Computed values

We ran r²SCAN+rVV10 on Nb5Sb4 (niobium antimonide) (I4/m) and found that its enthalpy of formation is -0.38 eV atom⁻¹. We ran HSE on RbZnScS3 (rubidium zinc scandium sulfide) (Cmcm) and found that its calculated electronic band gap is 3.17 eV.